## PbSn5As6 (space group No. 8), fixed Sn5GeAs6 cell
r²SCAN+D3(BJ) results
remark: without LO-TO splitting
top zone-centre optical mode: 234 1/cm

## ordered Sr0.25Ca0.75Ge (space group No. 8), -2% [100] uniaxial strain
DFT (PBEsol) results
remark: without LO-TO splitting
top zone-centre optical mode: 216 1/cm

## SrCa2O3 (space group No. 164)
DFT (PBEsol) results
remark: without LO-TO splitting
top zone-centre optical mode: 492 1/cm

## Cd4PdSr (space group No. 187)
DFT (PBEsol) results
remark: without LO-TO splitting
top zone-centre optical mode: 187 1/cm

## Na2Ga2S3Se (space group P3m1), at 3 GPa
r²SCAN+D3(BJ) results
remark: without LO-TO splitting
top zone-centre optical mode: 360 1/cm

## In3SbTe2 (space group No. 71)
PET-OMat-S (machine-learned potential) results
remark: without LO-TO splitting
top zone-centre optical mode: 109 1/cm

## Sn2GaLiO6 (space group No. 146)
DFT (PBEsol) results
remark: without LO-TO splitting
top zone-centre optical mode: 680 1/cm

## Al7Zn2 (space group No. 162)
PET-OMat-S (machine-learned potential) results
remark: without LO-TO splitting
top zone-centre optical mode: 277 1/cm

## Pt2IrNb3 (space group No. 123)
DFT (PBEsol) results
remark: without LO-TO splitting
top zone-centre optical mode: 235 1/cm

## MoW2Ta (space group No. 71), at a pressure of 16 GPa
PET-OMAD-S (machine-learned potential) results
remark: without LO-TO splitting
top zone-centre optical mode: 275 1/cm

## Al4Nb (space group No. 166)
MACE-MPA-0 (machine-learned potential) results
remark: without LO-TO splitting
top zone-centre optical mode: 306 1/cm

## Co4P4SeS3 (space group R3), +2.4% biaxial strain in the (10-10) plane
DFT (r2SCAN) results
remark: without LO-TO splitting
top zone-centre optical mode: 468 1/cm

## CaKI2Br (space group No. 1), +2% (001) biaxial strain
DFT (r2SCAN) results
remark: without LO-TO splitting
top zone-centre optical mode: 191 1/cm

## RbMg4PAs2 (space group P4/mmm)
DFT (PBEsol) results
remark: without LO-TO splitting
top zone-centre optical mode: 319 1/cm

## CsClF6 (space group R-3), +1.6% biaxial strain in the (0001) plane, other dimensions held
r²SCAN+D3(BJ)-ATM results
remark: without LO-TO splitting
top zone-centre optical mode: 579 1/cm

## ordered BaS0.25Se0.75 (space group No. 123)
DFT (r2SCAN) results
remark: without LO-TO splitting
top zone-centre optical mode: 195 1/cm